## Ba3SrH6Br2 (space group Cm)
AFQMC results
E_coh per atom: 3.141 eV atom⁻¹

## SrZn2O3 (space group Immm)
AFQMC results
E_coh per atom: 4.227 eV atom⁻¹

## PSI (space group C2/m)
AFQMC results
E_coh per atom: 2.677 eV atom⁻¹

## Na2TlPO4 (space group Imm2)
AFQMC results
E_coh per atom: 4.451 eV atom⁻¹

## InPS2Se2 (space group C2)
AFQMC results
E_coh per atom: 3.304 eV atom⁻¹

## Sr3BeN2O (space group P4/mmm)
AFQMC results
E_coh per atom: 4.522 eV atom⁻¹

## Ba4TeSeH4 (space group Cmmm)
AFQMC results
E_coh per atom: 3.412 eV atom⁻¹

## RbCuC2 (space group P4/mmm)
AFQMC results
E_coh per atom: 4.646 eV atom⁻¹